First-principles data

Task: estimate the PBEsol ΔSCF on r2SCAN+rVV10 geometries result for a C atom (in C12H31N4W; bonded to 3 H and C; one of 6 alike) of reacted W(NtBu)2(NMe2)2 (turned into C12H31N4W (with H from the slab, on O)) on silanol-terminated α-quartz SiO₂(0001) slab (geminal SiOH: 9.7 nm⁻²) (surface concentration Γ = 0.70 nm⁻²) (remark: not checked against measurements; other products may be lower).
Answer: core-level C 1s binding-energy shift (relative to C bonded to 3 H and C in gaseous W(NtBu)2(NMe2)2) 0.12 eV

Task: estimate the PBEsol ΔSCF on r2SCAN+rVV10 geometries result for a C atom (bonded to 2 H and 2 C) of intact adsorbed EtCOOH on amorphous HfO2 with 6.7 OH per nm² (coverage 0.84 per nm²) (remark: not checked against measurements; one small patch, and a learned potential made the glass).
Answer: core-level C 1s binding-energy shift (relative to C bonded to 2 H and 2 C in gaseous EtCOOH) -0.97 eV

Q: What does PBEsol ΔSCF on r2SCAN+rVV10 geometries give for a C atom (bonded to 3 H and C) of intact adsorbed RuCpEt(CO)2 on (0001) face of ruthenium with 25% of its hcp hollows filled by oxygen in a 2×2 superstructure (surface concentration Γ = 0.99 nm⁻²) (remark: not checked against measurements; at best metastable, as a reacted form is lower; the hole is probably overscreened in this small cell)?
A: The core-level C 1s binding-energy shift (relative to C bonded to 3 H and C in gaseous RuCpEt(CO)2, after adding the adsorbate-free surface's work function) is -0.21 eV.

Task: estimate the r2SCAN ΔSCF on r2SCAN+rVV10 geometries result for a C atom (in CH3Al; bonded to 3 H and Al) of the adsorbed product of the step O-H* + O-AlMe2* → (O)2AlMe* + CH4 (earlier: AlMe3 monomer binds at O-H and loses Me as CH4) on hydroxylated α-Al₂O₃(0001) surface with 15.3 bridging OH groups per nm² (surface concentration Γ = 0.73 nm⁻²) (remark: not checked against measurements; the product may have lower forms).
Answer: C 1s photoelectron binding-energy shift ΔEb, taking C bonded to 3 H and Al in gaseous (CH3)3Al as zero -1.33 eV, initial-state C 1s binding-energy shift vs. C bound to 3 H and Al in gas-phase trimethylaluminum -0.65 eV and final-state (screening) part of the C 1s shift (relative to C bonded to 3 H and Al in gaseous AlMe3) -0.68 eV

Q: What does PBEsol ΔSCF on r2SCAN+rVV10 geometries give for a C atom (in CHF2; bonded to H and 2 F, and to Si of the surface) of reacted CF2 (turned into CHF2 (with H from the slab, on Si)) on hydrogen-terminated silicon (111) with one hydrogen atom on each outermost silicon atom (surface concentration Γ = 0.87 nm⁻²) (remark: not checked against measurements; other products may be lower)?
A: The ΔBE(C 1s) vs. gas-phase CF₂ (reference C bonded to 2 F) is -5.14 eV.

Task: estimate the r2SCAN ΔSCF on r2SCAN+rVV10 geometries result for a C atom (bonded to H and 2 C, and to 2 Mo of the surface) of intact adsorbed CoCp2 on bare Mo(110) (coverage 0.89 per nm²) (remark: not checked against measurements; partly dissociated, with a bond stretched by over 18%).
Answer: C 1s BE shift from C with 4 bonded H neighbors in CH₄ vapor (WF of the adsorbate-free surface added) -2.11 eV, initial-state C 1s binding energy shift (vs. C bound to 4 H in gaseous CH₄, work function of the adsorbate-free surface added) 2.21 eV and core-hole screening part of ΔEB(C 1s) relative to C coordinated by 4 H in CH₄(g), with the adsorbate-free work function Φ added -4.32 eV